DFT results

## cubic Mg2AgCd (Fm-3m), at 8 GPa
r2SCAN results
lowest optical phonon at the zone centre (negative if imaginary): 103.0 cm⁻¹

## cubic RuPtMn2 (F-43m)
MACE-MPA-0 (machine-learned potential) results
remark: not the ground state
lowest optical phonon at the zone centre (negative if imaginary): 109.4 cm⁻¹

## hexagonal WMoS2Se2 (P-6m2), -1% uniaxial strain along [1-100]
PBE+D3(BJ) results
lowest optical phonon at the zone centre (negative if imaginary): 29.53 cm⁻¹

## tetragonal Ge4SSe3 (P4/mmm)
SevenNet-l3i5 (machine-learned potential) results
lowest optical phonon at the zone centre (negative if imaginary): -130.4 cm⁻¹

## tetragonal Si3Sn (P-4m2), -0.8% biaxial strain in the (001) plane
PBE results
lowest optical phonon at the zone centre (negative if imaginary): 96.30 cm⁻¹

## WC-type NbN
PET-OMAD-S (machine-learned potential) results
lowest optical phonon at the zone centre (negative if imaginary): 506.3 cm⁻¹

## trigonal Au2NaClBr2 (P3m1), at 2 GPa
PBE results
lowest optical phonon at the zone centre (negative if imaginary): -77.74 cm⁻¹

## tetragonal Mg4Sb2O (I4/mmm)
SevenNet-l3i5 (machine-learned potential) results
lowest optical phonon at the zone centre (negative if imaginary): 75.29 cm⁻¹